Computed values

r2SCAN meta-GGA predicts that a thin (100)-oriented layer of Mg2LaSnGe (about 9 Å thick, with Cd for the outermost Mg) has an electron work function of 3.29 eV.
r2SCAN meta-GGA gives a neutral Mg vacancy defect (next to 6 Ga, 2 In and 4 Mg) in Mg6InGa5 (C2/m) (24-atom cell) an average outward movement of the atoms coordinating the defect site of -0.087 Å and a greatest distance moved by any host atom of 0.248 Å.